Q: What does transition-state theory on ωB97M-V//r²SCAN+rVV10 give for the reaction O-H* + Ru(EtCp)2 → O-Ru(EtCp)* + EtCpH (Ru(EtCp)2 = bis(ethylcyclopentadienyl)ruthenium) at a full inhibitor layer of 1,3-diisopropylimidazol-2-ylidene (bound by IiPr + H* → C9H17N2*; 0.7 per nm²) on amorphous SiO2 with 4.1 OH per nm² (1.45 nm² cell, gas at 10 Pa) (remark: not checked against measurements; one patch of a glass that a learned potential made; the slab has a lower form; with estimated vibrations)?
A: The log10 k_des (k_des in s⁻¹) for the gaseous product at 250 °C is 2.7.

Task: estimate the transition-state theory on optB88-vdW//r²SCAN+rVV10 result for the reaction SiH3(NiPr2) → SiH3* + NiPr2* (SiH3(NiPr2) = (diisopropylamino)silane) at a full inhibitor layer of butanethiol (bound by BuSH → C4H9S* + ½ H2; 6.1 per nm²), less one molecule per cell, on bare W(110) (1.48 nm² cell, gas at 10 Pa) (remark: not checked against measurements; from a constrained structure, not a true saddle; the reference layer relaxed to a lower form; with estimated vibrations).
Answer: decadic logarithm of the rate coefficient in s⁻¹ for reaction out of the adsorbed state at 250 °C -30.9

Task: estimate the rev-vdW-DF2//r²SCAN+rVV10 result for the reaction Ru(tmm)(CO)3 → Ru(tmm)(CO)2* + CO* (Ru(tmm)(CO)3 = tricarbonyl(trimethylenemethane)ruthenium) at a full inhibitor layer of isopropanol (bound by iPrOH → C3H7O* + ½ H2; 5.0 per nm²) on clean TiN(100) surface (A = 1.78 nm² per cell) (remark: not checked against measurements).
Answer: TS energy relative to separated reactants 2.03 eV, change in transition-state energy on inhibition, inhibited minus uninhibited, most favourable site on each surface 2.33 eV and reaction energy to the adsorbed products, relative to the separated reactants 0.86 eV

Task: estimate the optB88-vdW//r²SCAN+rVV10 result for MoCl5 adsorbed on a full inhibitor layer of aniline (bound by aniline + OH* → C6H6N* + H2O; 3.8 per nm²), less one molecule per cell, on disordered RuO2 adlayer on Ru(0001) with surface OH coverage of 3.8 per nm² (model of native RuOx on Ru) (A = 1.57 nm² per cell) (remark: not checked against measurements; its electronic state is in doubt; one patch of a glass that a learned potential made).
Answer: molecular adsorption energy, E(surface + molecule) − E(surface) − E(molecule) -1.50 eV

Task: estimate the transition-state theory on optB88-vdW//r²SCAN+rVV10 result for the reaction C4H11O3Si* + H* → Si(nBu)(OH)3 at a full inhibitor layer of butyltrihydroxysilane (bound by Si(nBu)(OH)3 + OH* → SiC4H11O3* + H2O; 4.2 per nm²) on amorphous HfO2 with 6.7 OH/nm² (A = 1.19 nm² per cell) (remark: r2SCAN+rVV10 missed its lab check on layers' densities and losses; one patch of a glass that a learned potential made; the reference surface relaxed to a lower form).
Answer: E_a(forward, 250 °C) in the Arrhenius rate law 0.70 eV, decadic logarithm of the rate constant for the forward step in s⁻¹ at 250 °C 6.5, log10 of the backward rate constant (s⁻¹) at 250 °C 8.5, activation energy from the local Arrhenius slope for gaseous product desorption at 250 °C 2.20 eV and log10 k_des (k_des in s⁻¹) for the gaseous product at 250 °C 0.2

Q: What does transition-state theory on r²SCAN+rVV10 give for the reaction Ru(acac)2(CO)2 → Ru(acac)2(CO)* + CO* (Ru(acac)2(CO)2 = bis(acetylacetonato)dicarbonylruthenium) at a full inhibitor layer of acetic acid (bound by AcOH → C2H3O2* + ½ H2; 7.6 per nm²), less one molecule per cell, on bare Ru(0001) (1.57 nm² cell, gas at 10 Pa) (remark: not checked against measurements; a higher saddle may lie on the way; from a constrained structure, not a true saddle; the inhibitors move aside, over an unknown barrier; the top may be a constrained point on the way into the layer; with estimated vibrations)?
A: The Arrhenius activation energy of the reaction from the adsorbed state at 250 °C is 2.05 eV, the base-10 logarithm of the Arrhenius A factor for reaction from the adsorbed precursor state in s⁻¹ at 250 °C is 11.4, the decadic logarithm of the rate coefficient in s⁻¹ for reaction out of the adsorbed state at 250 °C is -8.4, the log10 of the backward rate constant (s⁻¹) at 250 °C is 6.8 and the log10(r_fwd / s⁻¹) per site at 250 °C, reverse reaction neglected is -15.0.

Task: estimate the transition-state theory on HSE06-D3(BJ)//r²SCAN+rVV10 result for the reaction Hf(OtBu)4 → Hf(OtBu)3* + OtBu* (Hf(OtBu)4 = tetrakis(tert-butoxo)hafnium) on Al2O3 (amorphous, 7.2 surface F per nm²) (cell footprint 2.22 nm², gas pressure set to 10 Pa) (remark: r2SCAN+rVV10 missed its lab check on sticking probabilities; a higher saddle may lie on the way; an unconfirmed saddle; includes a rearrangement of the surface; one patch of a glass that a learned potential made; the slab has a lower form; with estimated vibrations).
Answer: log10(net TOF / s⁻¹) at 150 °C, without competing reactions 4.1, log10(net TOF / s⁻¹) at 250 °C, without competing reactions 4.0, log10(net TOF / s⁻¹) at 350 °C, without competing reactions 4.0 and log10(net TOF / s⁻¹) at 450 °C, without competing reactions 4.0

Q: What does transition-state theory on rev-vdW-DF2//r²SCAN+rVV10 give for tris(tert-butoxy)(hydroxy)silane adsorbed on a full inhibitor layer of butanethiol (bound by BuSH → C4H9S* + ½ H2; 6.1 per nm²) on bare Cu(111) surface (cell footprint 1.48 nm², gas pressure set to 10 Pa) (remark: not checked against measurements; with estimated vibrations)?
A: The log10 of the fractional coverage of physisorbed or chemisorbed intact molecules in equilibrium with the gas at 250 °C, not counting reactions is -11.6.

Task: estimate the rev-vdW-DF2//r²SCAN+rVV10 result for the reaction Ge-H* + MoCl5 → Ge-Cl* + MoHCl4 on Si0.5Ge0.5(100)-2×1 surface with one hydrogen atom bonded to each end of every dimer (A = 1.22 nm² per cell) (remark: not checked against measurements; one random arrangement of the alloy).
Answer: reaction energy to the adsorbed products, relative to the separated reactants -0.58 eV, overall reaction energy, separated reactants to separated products -0.02 eV and energy of desorption of the volatile product 0.56 eV

Q: What does transition-state theory on rev-vdW-DF2//r²SCAN+rVV10 give for the reaction Mo(MeCp)(CO)2(NO) → Mo(MeCp)(CO)(NO)* + CO (Mo(MeCp)(CO)2(NO) = dicarbonyl(methylcyclopentadienyl)(nitrosyl)molybdenum) on amorphous MoO3 with an OH density of 4.1 nm⁻², as a model of native Mo oxide (cell footprint 1.46 nm², gas pressure set to 10 Pa) (remark: this method missed its lab check on sticking probabilities; an upper limit; from a constrained structure, not a true saddle; one patch of a glass that a learned potential made; with estimated vibrations)?
A: The Arrhenius activation energy of the reaction from the adsorbed state at 250 °C is 0.61 eV, the decadic logarithm of the rate coefficient in s⁻¹ for reaction out of the adsorbed state at 250 °C is 6.0 and the log10 of the reactive uptake coefficient at 250 °C is -5.5.

Task: estimate the transition-state theory on optB88-vdW//r²SCAN+rVV10 result for the reaction Ru(EtCp)* + H2 → RuH* + EtCpH on amorphous WO3 with 4.1 OH per nm² (a model of tungsten's native oxide), carrying the product of O-H* + Ru(EtCp)(NC4H4) → O-Ru(EtCp)* + pyrrole (cell footprint 1.46 nm², gas pressure set to 10 Pa) (remark: not checked against measurements; a lower path may exist; a structure isn't fully relaxed; includes a rearrangement of the surface; one patch of a glass that a learned potential made; the product can fall back, so it assumes a further step that takes 1 s; the reference surface relaxed to a lower form; with estimated vibrations).
Answer: log10(net TOF / s⁻¹) at 150 °C, without competing reactions -16.0, log10(net TOF / s⁻¹) at 250 °C, without competing reactions -15.1, log10(net TOF / s⁻¹) at 350 °C, without competing reactions -14.5 and log10(net TOF / s⁻¹) at 450 °C, without competing reactions -14.1

Q: What does transition-state theory on ωB97M-V//r²SCAN+rVV10 give for tetrakis(dimethylamido)hafnium adsorbed on a full inhibitor layer of pinacolborane (bound by HBpin + H* → BC6H12O2* + H2; 1.7 per nm²) on amorphous Si3N4 with 4.3×10¹⁴ cm⁻² NH2 and 4.3×10¹⁴ cm⁻² NH (A = 1.16 nm² per cell) (remark: not checked against measurements; one patch of a glass that a learned potential made; the slab has a lower form; with estimated vibrations)?
A: The Arrhenius E_a for molecular desorption at 250 °C is 0.88 eV, the log10 k_des (k_des in s⁻¹) for desorption of the intact molecule at 150 °C is 8.6, the log10 k_des (k_des in s⁻¹) for desorption of the intact molecule at 250 °C is 10.7 and the log10 k_des (k_des in s⁻¹) for desorption of the intact molecule at 350 °C is 12.0.